Calculated properties

ZrSc5Ru8In2 intermetallic (space group P2/m) | optB86b-vdW (remark: doubtful: it includes the strain energy of another functional's geometry) | formation energy from the elements -0.44 eV per atom
lanthanum vanadium manganese phosphide LaVMnP2 (space group I-4m2) | PET-OMat-S (machine-learned potential) | formation energy from the elements -0.97 eV per atom